Calculated properties

At the LAK on r2SCAN geometries level, an O atom (bonded to 1 Ga and 2 Zn; to 1 Ga and 3 Zn without the defect; 3.34 Å from the defect) at an O vacancy (charge +2; the missing O was bonded to 1 In and 2 Ga; nearest metals Ga at 2.4 Å, In at 2.5 Å, Ga at 3.4 Å, In at 3.4 Å and Ga at 3.4 Å) in amorphous In-Ga-Zn oxide (In:Ga:Zn = 2:3:1) (remark: such values missed their lab check; a learned potential made the glass; includes a lasting rearrangement of the glass) shows a quadrupole coupling C_Q of ¹⁷O of 4.80 MHz.
At the r2SCAN level, an O atom (of a hydroxyl; neighbours In at 2.28 Å (which has 6 O), In at 2.29 Å (6 O), In at 2.45 Å (6 O); H at 0.996 Å; 1.0 Å from the defect) at interstitial H (charge -1; as a hydroxyl; nearest metals In at 2.6 Å, In at 2.8 Å, In at 2.8 Å, In at 2.8 Å and In at 2.8 Å) in amorphous In-Zn oxide (In:Zn = 5:1) (remark: such values missed their lab check; a learned potential made the glass; it may ionize in a larger cell; metals trap two of the electrons, and in HSE06 such forms are almost never as stable as charge +1; includes a lasting rearrangement of the glass) shows a quadrupole coupling C_Q of ¹⁷O of -3.28 MHz and a field-gradient asymmetry η of 0.46.
According to HSE06 on r2SCAN geometries, an O atom (bonded to 1 Ga and 2 Zn; 3.30 Å from the defect) at interstitial H (charge +1; as a hydroxyl; nearest metals Zn at 2.4 Å, Zn at 2.5 Å, Zn at 2.6 Å, Zn at 2.6 Å and Ga at 2.8 Å) in a-Ga-Zn-O (cation ratio Ga:Zn = 1:5) (remark: such values missed their lab check; a learned potential made the glass) has a quadrupole coupling C_Q of ¹⁷O of 3.39 MHz.
At the LAK on r2SCAN geometries level, an O atom (bonded to 1 In and 3 Zn; 3.45 Å from the defect) at an O vacancy with one H 3.9 Å away (charge -1; as H on metal; the missing O was bonded to 1 In and 3 Zn; the metals nearest to the vacant site are Zn at 1.5 Å, Zn at 1.7 Å, Zn at 1.8 Å, Zn at 2.6 Å and Zn at 2.9 Å) in amorphous In-Zn oxide (In:Zn = 1:3) (remark: such values missed their lab check; a learned potential made the glass; metals trap two of the electrons, and in HSE06 such forms are almost never as stable as charge +1) shows a quadrupole coupling C_Q of ¹⁷O of -3.36 MHz.
According to r2SCAN, an O atom (bonded to 1 Ga and 3 Zn; 3.23 Å from the defect) at an O vacancy (charge 0; the missing O was bonded to 2 Ga and 1 Zn; nearest metals Zn at 1.5 Å, Ga at 1.9 Å, Ga at 2.4 Å, Zn at 3.2 Å and Zn at 3.4 Å) in a-Ga-Zn-O (cation ratio Ga:Zn = 1:2) (remark: such values missed their lab check; a learned potential made the glass) has a quadrupole coupling C_Q of ¹⁷O of -2.03 MHz and a field-gradient asymmetry η of 0.51.
At the HSE06 on r2SCAN geometries level, an O atom (bonded to 1 In and 2 Ga; 2.76 Å from the defect) at an O vacancy (charge +2; the missing O was bonded to 1 In and 2 Ga; nearest metals Ga at 2.1 Å, Ga at 2.2 Å, In at 2.3 Å, Ga at 3.2 Å and In at 3.5 Å) in a-In-Ga-O (cation ratio In:Ga = 2:1) (remark: such values missed their lab check; a learned potential made the glass) shows a quadrupole coupling C_Q of ¹⁷O of 6.36 MHz.
According to LAK on r2SCAN geometries, an O atom (bonded to 2 In and 1 Ga; 2.56 Å from the defect) at an O vacancy holding one H (charge +1; as H on metal; the missing O was bonded to 2 In, 1 Ga and 1 Zn; nearest metals Ga at 1.7 Å, In at 2.2 Å, In at 2.3 Å, Zn at 2.7 Å and Ga at 3.2 Å) in amorphous indium gallium zinc oxide with an atomic ratio of In:Ga:Zn = 3:1:1 (remark: such values missed their lab check; a learned potential made the glass; includes a lasting rearrangement of the glass) has a quadrupole coupling C_Q of ¹⁷O of 5.37 MHz.
At the r2SCAN level, an O atom (bonded to 2 Ga and 1 Zn; 3.89 Å from the defect) at interstitial H (charge -1; as H on metal; nearest metals Ga at 1.6 Å, Ga at 2.1 Å, Ga at 2.5 Å, Ga at 3.0 Å and Ga at 3.7 Å) in a-Ga-Zn-O (cation ratio Ga:Zn = 5:1) (remark: such values missed their lab check; a learned potential made the glass; usually not the lowest form at this charge; includes a lasting rearrangement of the glass) shows a quadrupole coupling C_Q of ¹⁷O of 4.80 MHz and a field-gradient asymmetry η of 0.62.
At the r2SCAN level, an O atom (neighbours Ga at 1.82 Å (which has 4 O), Ga at 1.88 Å (4 O), Zn at 2.03 Å (5 O); 3.13 Å from the defect) at an O vacancy (charge 0; the missing O was bonded to 2 Ga and 1 Zn; nearest metals Ga at 1.6 Å, Ga at 1.9 Å, Zn at 2.6 Å, Ga at 3.0 Å and Ga at 3.1 Å) in amorphous indium gallium zinc oxide with an atomic ratio of In:Ga:Zn = 1:2:1 (remark: such values missed their lab check; a learned potential made the glass) shows a quadrupole coupling C_Q of ¹⁷O of 5.89 MHz and a field-gradient asymmetry η of 0.09.
According to LAK on r2SCAN geometries, an O atom (bonded to 2 In, 1 Ga and 1 Zn; 3.48 Å from the defect) at an O vacancy with one H 2.6 Å away (charge -1; as H on metal; the missing O was bonded to 3 In; the metals nearest to the vacant site are In at 1.7 Å, In at 1.8 Å, In at 2.3 Å, In at 3.1 Å and Ga at 3.4 Å) in amorphous indium gallium zinc oxide with an atomic ratio of In:Ga:Zn = 2:1:1 (remark: such values missed their lab check; a learned potential made the glass; it may ionize in a larger cell; metals trap two of the electrons, and in HSE06 such forms are almost never as stable as charge +1) has a quadrupole coupling C_Q of ¹⁷O of -2.53 MHz.
According to r2SCAN with semicore states, an O atom (bonded to 1 In, 1 Ga and 1 Zn at 1.96 to 2.06 Å) in amorphous In-Ga-Zn oxide (In:Ga:Zn = 1:1:2) (defect-free, quenched sample 8) (remark: such values missed their lab check; a learned potential made the glass) has a quadrupole coupling C_Q of ¹⁷O of -3.66 MHz.
According to LAK on r2SCAN geometries, an O atom (bonded to 4 In; 3.07 Å from the defect) at an O vacancy (charge 0; the missing O was bonded to 4 In; nearest metals In at 1.7 Å, In at 2.0 Å, In at 2.3 Å, In at 2.7 Å and In at 3.4 Å) in amorphous In2O3 (remark: such values missed their lab check; a learned potential made the glass) has a quadrupole coupling C_Q of ¹⁷O of 2.37 MHz.
According to LAK on r2SCAN geometries, an O atom (neighbours Ga at 1.90 Å (which has 4 O), Ga at 1.99 Å (5 O), In at 2.14 Å (6 O), In at 2.60 Å (5 O); 2.51 Å from the defect) at an O vacancy (charge 0; the missing O was bonded to 1 In and 2 Ga; nearest metals Ga at 1.3 Å, In at 1.9 Å, Ga at 2.0 Å, Zn at 3.3 Å and Ga at 3.4 Å) in amorphous indium gallium zinc oxide with an atomic ratio of In:Ga:Zn = 1:4:1 (remark: such values missed their lab check; a learned potential made the glass) has a quadrupole coupling C_Q of ¹⁷O of 3.21 MHz and a field-gradient asymmetry η of 0.58.
At the r2SCAN level, an O atom (bonded to 1 Ga and 2 Zn; 3.29 Å from the defect) at interstitial H (charge -1; as a hydroxyl; nearest metals Ga at 2.4 Å, Ga at 2.6 Å, Zn at 2.7 Å, Ga at 2.8 Å and Ga at 2.8 Å) in a-Ga-Zn-O (cation ratio Ga:Zn = 1:1) (remark: such values missed their lab check; a learned potential made the glass; metals trap two of the electrons) shows a quadrupole coupling C_Q of ¹⁷O of 6.41 MHz and a field-gradient asymmetry η of 0.44.
At the r2SCAN level, an O atom (bonded to 4 In; 3.38 Å from the defect) at interstitial H (charge +1; as a hydroxyl; nearest metals In at 2.4 Å, In at 2.6 Å, In at 2.7 Å, In at 2.8 Å and In at 3.1 Å) in amorphous In-Ga-Zn oxide (In:Ga:Zn = 10:1:1) (remark: such values missed their lab check; a learned potential made the glass) shows a quadrupole coupling C_Q of ¹⁷O of -1.74 MHz and a field-gradient asymmetry η of 0.52.
According to HSE06 on r2SCAN geometries, an O atom (bonded to 3 In; 3.58 Å from the defect) at an O vacancy (charge 0; the missing O was bonded to 4 In; nearest metals In at 1.7 Å, In at 2.4 Å, In at 2.5 Å, In at 2.8 Å and Zn at 3.7 Å) in a-In-Zn-O (cation ratio In:Zn = 2:1) (remark: such values missed their lab check; a learned potential made the glass; includes a lasting rearrangement of the glass) has a quadrupole coupling C_Q of ¹⁷O of 6.44 MHz.
According to LAK on r2SCAN geometries, an O atom (bonded to 1 In and 2 Ga; 2.42 Å from the defect) at an O vacancy holding one H (charge -1; as H on metal; the missing O was bonded to 1 In and 2 Ga; nearest metals Ga at 1.7 Å, In at 1.9 Å, Ga at 2.1 Å, Ga at 3.1 Å and Ga at 3.6 Å) in amorphous In-Ga oxide (In:Ga = 1:5) (remark: such values missed their lab check; a learned potential made the glass; metals trap two of the electrons, and in HSE06 such forms are almost never as stable as charge +1) has a quadrupole coupling C_Q of ¹⁷O of 5.78 MHz.
According to HSE06 on r2SCAN geometries, an O atom (bonded to 3 Ga; 2.58 Å from the defect) at an O vacancy holding two H (charge 0; as two H on metals; the missing O was bonded to 2 Ga; nearest metals Ga at 1.7 Å, Ga at 1.9 Å, Ga at 2.6 Å, In at 3.4 Å and In at 3.5 Å) in a-In-Ga-O (cation ratio In:Ga = 1:2) (remark: such values missed their lab check; a learned potential made the glass; includes a lasting rearrangement of the glass) has a quadrupole coupling C_Q of ¹⁷O of 4.88 MHz.
According to LAK on r2SCAN geometries, an O atom (bonded to 2 In, 1 Ga and 1 Zn at 1.85 to 2.28 Å) in amorphous indium gallium zinc oxide with an atomic ratio of In:Ga:Zn = 5:1:6 (defect-free, melt-quenched sample 7) (remark: such values missed their lab check; a learned potential made the glass) has a quadrupole coupling C_Q of ¹⁷O of -1.76 MHz.
According to LAK on r2SCAN geometries, an O atom (bonded to 2 In and 1 Zn at 1.88 to 2.10 Å) in a-In-Zn-O (cation ratio In:Zn = 1:1) (defect-free, melt-quenched sample 6) (remark: such values missed their lab check; a learned potential made the glass) has a quadrupole coupling C_Q of ¹⁷O of 3.82 MHz.
According to LAK on r2SCAN geometries, an O atom (bonded to 2 In and 1 Ga; 3.99 Å from the defect) at interstitial H (charge -1; as a hydroxyl; nearest metals Ga at 2.3 Å, Zn at 2.6 Å, In at 2.7 Å, Ga at 2.8 Å and In at 2.8 Å) in amorphous indium gallium zinc oxide with an atomic ratio of In:Ga:Zn = 3:1:2 (remark: such values missed their lab check; a learned potential made the glass; it may ionize in a larger cell; metals trap two of the electrons, and in HSE06 such forms are almost never as stable as charge +1) has a quadrupole coupling C_Q of ¹⁷O of 3.72 MHz.
At the HSE06 on r2SCAN geometries level, an O atom (bonded to 1 In and 3 Zn; 2.98 Å from the defect) at an O vacancy holding one H (charge +1; as H on metal; the missing O was bonded to 2 In and 2 Zn; nearest metals Zn at 2.0 Å, In at 2.1 Å, Zn at 2.1 Å, In at 2.5 Å and Zn at 2.9 Å) in a-In-Zn-O (cation ratio In:Zn = 1:2) (remark: such values missed their lab check; a learned potential made the glass) shows a quadrupole coupling C_Q of ¹⁷O of 3.56 MHz.
At the LAK on r2SCAN geometries level, an O atom (neighbours In at 2.11 Å (which has 6 O), In at 2.11 Å (5 O), In at 2.15 Å (6 O); 2.52 Å from the defect) at an O vacancy holding one H (charge -1; as H on metal; the missing O was bonded to 2 In and 2 Zn; nearest metals Zn at 1.8 Å, Zn at 2.0 Å, In at 2.1 Å, In at 2.6 Å and Zn at 3.8 Å) in amorphous InGaZnO4 (remark: such values missed their lab check; a learned potential made the glass; it may ionize in a larger cell; metals trap two of the electrons, and in HSE06 such forms are almost never as stable as charge +1) shows a quadrupole coupling C_Q of ¹⁷O of 5.05 MHz and a field-gradient asymmetry η of 0.14.
At the LAK on r2SCAN geometries level, an O atom (bonded to 3 In and 1 Ga at 1.94 to 2.22 Å) in amorphous indium gallium zinc oxide with an atomic ratio of In:Ga:Zn = 3:2:1 (defect-free, melt-quenched sample 5) (remark: such values missed their lab check; a learned potential made the glass) shows a quadrupole coupling C_Q of ¹⁷O of 2.51 MHz.